Computed values

crystal; symmetry; theory; result
Cr2W3; #123; DFT (r2SCAN); calculated electronic band gap Eg with SOC included 0.00 eV
BaAu2GeSe2S2; C2; r2SCAN+rVV10; "electron DOS effective mass 0.49 m₀; effective conduction band density of states (300 K) 8.5e+18 per cm³; energy distance from the lowest conduction band to the next 1.47 eV; mh 0.49 m₀; effective hole mass for density of states calculations 0.62 m₀; effective density of states in the valence band at 300 K 1.2e+19 per cm³"
Br6MgRbTi; #15; r2SCAN+U+rVV10; cell volume per atom 33.4 A^3/atom
Ba2Bi5In2; #123; r2SCAN+rVV10; DOS at the Fermi level 0.58 per eV per atom
AuNiTi2; #99; DFT (r2SCAN); incompressibility 157 GPa
antiperovskite OSnSr3; -; r2SCAN+rVV10; DOS(EF) (with SOC) 0.003 per eV per atom
Ag2Ca3Sb4Zn2; #164; hybrid DFT (HSE06); calculated band gap 0.00 eV
AlAu2Zn2; #36; DFT (r2SCAN); "width of the hyperbolic region 0.00 eV; interband ε2 averaged over 800–2500 nm 56"